Ca2PbHfO6 in P21/m | DFT (PBEsol) | mass per unit volume: 7.16 g/cm^3 | decomposition energy ΔE_d (compound minus competing phases): 19 meV atom⁻¹
hexagonal ruthenium(0001)/NaCl-type sodium iodide (100) interface | r2SCAN+rVV10 with HSE06 band edges (remark: this method failed a lab check: a barrier's change between two metals on one substrate) | electron barrier height: 1.53 eV | hole barrier height: 2.94 eV
body-centered cubic potassium(110)/cubic cadmium fluoride (111) interface, lattice match 3 | r2SCAN+rVV10 with HSE06 band edges (remark: this method failed a lab check: a barrier's change between two metals on one substrate) | electron barrier height: -0.102 eV | hole barrier height: 5.33 eV
W0.25Mo0.75Se2/molybdenum ditelluride van der Waals heterostructure | r2SCAN+rVV10 | interface binding energy: 17.2 meV Å⁻² | d_interlayer: 3.72 angstrom | interface dipole Δ: 0.0355 eV
film of bct indium(101) on trigonal hafnium diselenide (0001) | r2SCAN+rVV10 (remark: this method failed a lab check: work of separation) | interface separation energy: 0.447 J/m^2
C2/m NbSb2(20-1) on P-3m1 MgI2(0001) | r2SCAN+rVV10 | minimum interfacial distance: 3.88 angstrom | interface dipole Δ: 0.301 eV
PdAsS homobilayer | r2SCAN+rVV10 (remark: this method failed a lab check: work of separation) | separation work: 0.451 J/m^2
film of rhombohedral Ti5Al2C3(0001) on hexagonal gallium nitride (0001)A, lattice match 2 | r2SCAN+rVV10 (remark: this method failed a lab check: work of separation) | interface separation energy: 4.74 J/m^2
tetragonal dimolybdenum boride (001)/NaCl-type terbium nitride (100) interface | r2SCAN+rVV10 with HSE06 band edges (remark: this method failed a lab check: a barrier's change between two metals on one substrate; 4f levels left out) | electron barrier height: -0.236 eV | hole barrier height: 0.965 eV
film of monoclinic molybdenum dioxide (10-1) on hexagonal magnesium telluride (10-10) | r2SCAN+rVV10 (remark: this method failed a lab check: work of separation) | interface separation energy: 0.906 J/m^2
film of B1 lithium fluoride (100) on tetragonal germanium dioxide (100) | r2SCAN+rVV10 | interface separation energy: 0.871 J/m^2 | minimum interfacial distance: 1.87 angstrom | interface dipole Δ: -2.74 eV
CdSe/Zn0.1875Cd0.375Mg0.4375Se on Zn0.125Cd0.875Se(001) | HSE06 with spin–orbit coupling | conduction band discontinuity ΔE_c (positive if higher in the second layer): 0.606 eV | valence band discontinuity ΔE_v (positive if higher in the first layer): 0.281 eV | theoretical energy gap of the first layer: 1.37 eV | theoretical energy gap of the second layer: 2.26 eV
tetragonal tin dioxide (101)/orthorhombic Te2SO7(110) | r2SCAN+rVV10 with HSE06 band edges | valence band discontinuity ΔE_v (positive if higher in the film): -1.02 eV | conduction band discontinuity ΔE_c (positive if higher in the film): -2.99 eV
Ni(111) on ZrO2(001) (tetragonal zirconia structure) | r2SCAN+rVV10 (remark: this method failed a lab check: a work of adhesion's change between two substrates) | work of interfacial separation per unit area: 1.44 J/m^2 | W_adh (upper limit 2 × metal surface energy): 1.44 J/m^2 | contact angle θ: 115 deg; vs experimental value: Ni on ZrO2: work of adhesion = 0.9 J/m² (liquid metal)
FeAl in P4/mmm | DFT (r2SCAN) | net magnetization: 0.00 T | magnitude of the spin polarization at the Fermi level: 0.00 % | energy advantage of parallel spin alignment over the best alternative arrangement: -180 meV per magnetic atom
film of hexagonal nickel antimonide (10-10) on monoclinic hafnium oxide (10-1), lattice match 2 | r2SCAN+rVV10 (remark: this method failed a lab check: work of separation) | interface separation energy: 0.686 J/m^2